## an O vacancy near the interface of amorphous HfO2 on amorphous Al2O3, 5.2 Å into the amorphous HfO2 from interface 2, at a site bonded to 4 Hf
HSE06 hybrid DFT results
remark: one site in one model; a metastable level; this method missed its lab check
vertical charge transition level above the VBM of amorphous HfO2 (charge +1 → 0): 4.76 eV
relaxation energy after the vertical transition from charge +1 to 0: 1.00 eV
vertical charge transition level above the VBM of amorphous HfO2 (charge 0 → +1): 2.68 eV
relaxation energy after the vertical transition from charge 0 to +1: 1.07 eV
mass-weighted displacement ΔQ between charge states +1 and 0: 5.7 amu^½ Å